Simulation summary

In experiments on unstrained Ga2Se3 (β, Cc), the band gap is 1.98 eV (300 K, electrical).
Q: What does HSE give for β-Ga2Se3 (+1% strain along the [010] axis, no transverse cell relaxation)?
A: The calculated smallest direct gap is 2.120 eV, the energy relative to the unstrained cell is 0.291 meV/atom and the uniaxial stress, positive in tension is 0.530 GPa.

Task: estimate the r2SCAN+D3(BJ) result for C34H24Se2 (C2/c).
Answer: calculated smallest direct gap 0.838 eV

Q: What does PBEsol0 give for BeCd3S4 (I-42m) (uniaxial strain ∥ [110]: +2%)?
A: The calculated smallest direct gap is 3.185 eV.

In experiments on O3Sb2 (orthorhombic, Pccn) at ambient pressure, the optical gap is 3.3 eV.
Task: estimate the r²SCAN result for O3Sb2 (P63mc) (at p = 4 GPa).
Answer: calculated smallest direct gap 1.177 eV

Task: estimate the HSE result for Hf4LaO14Y3 (R-3m) ((0001) plane strained biaxially by -1.5%, remaining dimensions unchanged).
Answer: calculated smallest direct gap 5.176 eV and mean in-plane stress, positive in tension -7.177 GPa

Experiment gives unstrained Cu2Se4SnZn (I-4) a band gap of 1.04 eV.
Task: estimate the HSE result for kesterite Cu2Se4SnZn (I-4) (strained +4.5% in shear between [100] and [001]).
Answer: calculated smallest direct gap 0.702 eV

Q: What does HSE give for AlB4N5 (I-4m2) (biaxially strained by -1.5% in the (100) plane)?
A: The calculated smallest direct gap is 4.884 eV, the energy relative to the unstrained cell is 9.024 meV/atom and the mean in-plane stress, positive in tension is -14.66 GPa.

Task: estimate the DD-r2SCANH result for Br6CsI (C2/m).
Answer: calculated smallest direct gap 2.397 eV

Task: estimate the HSE result for Pb3Cd5S8 (P3m1).
Answer: calculated smallest direct gap 2.239 eV

Task: estimate the r²SCAN result for AuCuI6Tl2 (I4/mmm).
Answer: calculated smallest direct gap 0.507 eV

Q: What does GW (G₀W₀@PBEsol) give for ordered Y3Sc0.5In0.5N4 (P2/m) (uniaxial strain ∥ [100]: -0.8%)?
A: The calculated smallest direct gap is 1.127 eV.

Task: estimate the HSE06+D3 result for C8H7NSe2 (P21).
Answer: calculated smallest direct gap 1.989 eV